Formula	Space group	Functional	Result
Pb2OF2	Pnma	r2SCAN+rVV10	magnetic moment per atom 0.00 μ_B/atom
La3Mn2N5	Immm	r2SCAN linear response, mean field	T_N^MFA (linear response) 848 K
K2Co2O5	Fdd2	r2SCAN+U	calculated density 3.23 g cm⁻³
Li2SiF6	P321	r2SCAN	calculated E_g 9.58 eV
Mn3PtN	P4/nmm	HSE06	calculated E_g 0.00 eV
Fe2(PO4)Cl	I4_1/a	r2SCAN+U	magnetic moment per atom 0.00 μ_B/atom
CaAgCuF6	R-3	r2SCAN	heat of formation -2.40 eV atom⁻¹
Zn2MnPI3	Pmmn	r2SCAN	heat of formation -0.60 eV atom⁻¹